Ba2ZnSeO6 in Fm-3m by DFT-PBEsol => atomic volume 12.5 Å^3/atom
La2Pt4ZnAg3 in C222, orthorhombic, -1% isotropic strain within the (100) plane by DFT (r2SCAN) => atomic volume 20.3 Å^3/atom
NiCu2 in C2/m, monoclinic by r2SCAN+rVV10 => atomic volume 10.9 Å^3/atom
RbTlO in R3m, rhombohedral by DFT (LDA) => atomic volume 22.8 Å^3/atom
Pb2CdSe2Te in P3m1, trigonal by MACE-MPA-0 (machine-learned potential) => atomic volume 29.6 Å^3/atom
MgY2Al7 in P-4m2, tetragonal by r2SCAN+D3(BJ)-ATM => atomic volume 20.1 Å^3/atom
Rh2Ir in Immm, orthorhombic by PET-OMAD-S (machine-learned potential) => atomic volume 13.7 Å^3/atom
PdCuMg2 in P4/mmm, tetragonal by DFT-PBEsol => atomic volume 15.3 Å^3/atom
CuMo5 in Cmmm, orthorhombic by PET-OMat-S (machine-learned potential) => atomic volume 15.3 Å^3/atom
WMoTiC3 in P-6, hexagonal by hybrid DFT (HSE06) => atomic volume 10.3 Å^3/atom
Ga2Al3Se8 in C2/m, monoclinic by optPBE-vdW => atomic volume 22.9 Å^3/atom
BaLuTe2 in R-3m, rhombohedral by MACE-MPA-0 (machine-learned potential) => atomic volume 34.6 Å^3/atom